Within r2SCAN molecular dynamics, the recoil ejection of AlCl from the surface of aluminum (100) (clean starting surface, added chlorine coverage 12.6 nm⁻²) (kick along the outward normal to the group fragment of 1 Al and 1 Cl as a whole with ligands that it shared with its neighbours, which has 4 Al-Al and 1 Cl-Al bonds to the surface and whose Al lies 3.74 Å below the highest atom, 1.27 nm² cell at 0 K, one trajectory after a recoil of 5.922 eV) is found to have a kinetic energy of the fragment of 1 Al and 1 Cl along the normal (at 113.7 fs) of 1.79 eV, a kinetic energy of the fragment of 1 Al and 1 Cl along the normal (at 135.8 fs) of 1.42 eV, a kinetic energy of the fragment of 1 Al and 1 Cl along the normal (at 161.96 fs) of 0.93 eV, a kinetic energy of the fragment of 1 Al and 1 Cl along the normal (at 200.39 fs) of 0.44 eV and a kinetic energy of the fragment of 1 Al and 1 Cl along the normal (at 247.09 fs) of 0.29 eV.